First-principles data

Within HSE06, a substitutional indium impurity at the carbon site in 3C-CSi (remark: not checked against measurements) is found to have a lowest stable charge state q of -1 e.

Within PBEsol on rescaled r²SCAN geometries, Al3Sc in Pm-3m (remark: not checked against measurements) is found to have an area-normalized bulk ballistic conductance G_bal/A along [100] at 300 K of 0.584 ×10¹⁵ S/m².

the gas-phase electron-impact dissociative ionization ZrCl3(NC4H8) + e⁻ → NC4H8⁺ (rearranged) + ZrCl3 + 2e⁻ (ligand: pyrrolidino) was studied in ωB97M-V//ωB97X-D3(BJ) (remark: not checked against measurements), where its 0 K thermochemical threshold energy equals 8.98 eV.

Ta_W–V_S complex in free-standing monolayer 2H-WS2 was studied in r²SCAN+rVV10 (remark: not checked against measurements), where its binding energy of the complex (positive means attraction) for neutral pair from neutral constituents equals 0.05 eV.